Computed values

Task: estimate the ωB97X-D3(BJ) result for the oxidative addition NiCl$_{2}$(g) + CH$_{3}$OH(g) → NiH(CH$_{3}$O)Cl$_{2}$(g).
Answer: Hirshfeld partial charge on the Ni atom of the first reactant 0.41 e, reacting O-H bond distance in reactant 2 0.96 angstrom, O–H Mayer bond order in the second reactant (reacting bond) 0.98 and Hirshfeld charge of the oxygen atom in the second reactant -0.26 e